DFT results

Crystal & Theory & Remark & Result \\
\hline
non-crystalline Ag$_{5}$Te$_{13}$Se$_{82}$ (at.%) & r2SCAN+rVV10 & a learned potential made the glass & volumetric mass density 4.807 g cm⁻³; modulus of elasticity in tension 15.8 GPa; ⟨CN⟩ 2.28; average distance between bonded atoms 2.493 angstrom; per-atom formation energy 0.0933 eV/atom \\
non-crystalline Si$_{0.64}$B$_{0.28}$Mg$_{0.08}$O$_{1.17}$N$_{0.41}$ & r2SCAN+rVV10 & a learned potential made the glass & volumetric mass density 2.430 g cm⁻³; modulus of elasticity in tension 97.1 GPa; mean cationic coordination number ⟨CN⟩ 3.74; average distance between bonded atoms 1.640 angstrom; per-atom formation energy -2.30 eV/atom \\
a-Co$_{41}$Fe$_{40}$B$_{19}$ (at.%) & r²SCAN & a learned potential made the glass & volumetric mass density 7.855 g cm⁻³; ⟨CN⟩ 12.3; average distance between bonded atoms 2.453 angstrom; per-atom formation energy 0.00992 eV/atom \\
a-Ta$_{52}$Au$_{38}$Si$_{10}$ (at.%) & r²SCAN & a learned potential made the glass & volumetric mass density 16.05 g cm⁻³; ⟨CN⟩ 11.9; average distance between bonded atoms 2.900 angstrom; per-atom formation energy -0.0200 eV/atom \\
amorphous B62Al30Y8 oxynitride with 25% N & r2SCAN+rVV10 & a learned potential made the glass & volumetric mass density 2.658 g cm⁻³; modulus of elasticity in tension 87.0 GPa; mean cationic coordination number ⟨CN⟩ 3.69; average distance between bonded atoms 1.683 angstrom; per-atom formation energy -2.38 eV/atom \\
amorphous Ge31Te69 & r2SCAN+rVV10 & a learned potential made the glass & volumetric mass density 5.396 g cm⁻³; modulus of elasticity in tension 20.8 GPa; ⟨CN⟩ 2.67; average distance between bonded atoms 2.676 angstrom; per-atom formation energy 0.0605 eV/atom \\
amorphous Al74Mg26 oxide & a learned potential & - & volumetric mass density 2.900 g cm⁻³; number density 85.88 atoms/nm³; mean cationic coordination number 4.46 \\
amorphous Ge11Se60S29 & r2SCAN+rVV10 & a learned potential made the glass & volumetric mass density 3.545 g cm⁻³; modulus of elasticity in tension 11.0 GPa; ⟨CN⟩ 2.23; average distance between bonded atoms 2.292 angstrom; per-atom formation energy -0.00632 eV/atom \\
non-crystalline (SiO$_{2}$)$_{0.788}$(B$_{2}$O$_{3}$)$_{0.164}$(Al$_{2}$O$_{3}$)$_{0.048}$ & r2SCAN+rVV10 & a learned potential made the glass & volumetric mass density 2.104 g cm⁻³; modulus of elasticity in tension 50.8 GPa; mean cationic coordination number ⟨CN⟩ 3.73; average distance between bonded atoms 1.573 angstrom; per-atom formation energy -2.86 eV/atom \\
amorphous Si50Al34Y16 oxynitride with 15% N & r2SCAN+rVV10 & a learned potential made the glass & volumetric mass density 3.158 g cm⁻³; modulus of elasticity in tension 111 GPa; mean cationic coordination number ⟨CN⟩ 4.53; average distance between bonded atoms 1.864 angstrom; per-atom formation energy -2.87 eV/atom \\
non-crystalline ZnO–Ga$_{2}$O$_{3}$–In$_{2}$O$_{3}$ (82.4 mol% ZnO, 11.8 mol% Ga$_{2}$O$_{3}$, 5.9 mol% In$_{2}$O$_{3}$) & r2SCAN+rVV10 & a learned potential made the glass & volumetric mass density 5.578 g cm⁻³; modulus of elasticity in tension 92.4 GPa; mean cationic coordination number ⟨CN⟩ 4.32; average distance between bonded atoms 1.984 angstrom; per-atom formation energy -1.67 eV/atom \\
non-crystalline Sb$_{15}$Se$_{85}$ (at.%) & r2SCAN+rVV10 & a learned potential made the glass & volumetric mass density 4.580 g cm⁻³; modulus of elasticity in tension 13.5 GPa; average distance between bonded atoms 2.482 angstrom; per-atom formation energy 0.00193 eV/atom \\
a-Fe$_{40}$Co$_{39}$B$_{21}$ (at.%) & r²SCAN & a learned potential made the glass & volumetric mass density 7.790 g cm⁻³; ⟨CN⟩ 12.2; average distance between bonded atoms 2.436 angstrom; per-atom formation energy 0.00922 eV/atom \\
amorphous Pb50Nb44Te6 oxide & r2SCAN+rVV10 & a learned potential made the glass & volumetric mass density 6.396 g cm⁻³; modulus of elasticity in tension 38.7 GPa; mean cationic coordination number ⟨CN⟩ 5.39; average distance between bonded atoms 2.234 angstrom; per-atom formation energy -2.20 eV/atom \\
non-crystalline (SiO$_{2}$)$_{0.596}$(Al$_{2}$O$_{3}$)$_{0.284}$(La$_{2}$O$_{3}$)$_{0.119}$ & a learned potential & - & volumetric mass density 3.263 g cm⁻³; number density 72.14 atoms/nm³; mean cationic coordination number 4.639 \\
non-crystalline (SiO$_{2}$)$_{0.655}$(La$_{2}$O$_{3}$)$_{0.212}$(MgO)$_{0.133}$ & r2SCAN+rVV10 & a learned potential made the glass & volumetric mass density 4.129 g cm⁻³; modulus of elasticity in tension 72.7 GPa; mean cationic coordination number ⟨CN⟩ 5.23; average distance between bonded atoms 2.103 angstrom; per-atom formation energy -3.30 eV/atom \\